Crystal & Space group & Method & Result \\
\hline
CaScGe2 & Amm2 & PBEsol & DOS within ~0.2 eV of EF 0.601 states/eV per atom; average band velocity magnitude at EF 3.635 10⁵ m/s; VRH shear modulus G 47.49 GPa; E_VRH 116.2 GPa; direction-averaged Drude plasma frequency 3.393 eV; direction-averaged ρλ 17.51 10⁻¹⁶ Ω m² \\
BiInSb₂S₆ & Imm2 & PBEsol & DOS within ~0.2 eV of EF 0.401 states/eV per atom \\